DFT results

[PBEsol ΔSCF on r2SCAN geometries] alpha-Al2O3 (R-3c), Ge on Al's site next to N on O's site, charge 0, atom: Ge with 1 N at 1.79 Å and 5 O at 1.88 to 2.04 Å, part of the defect (remark: such values missed their lab check): Ge 2p XPS chemical shift vs. Ge on the Al site (q = +1) = -1.02 eV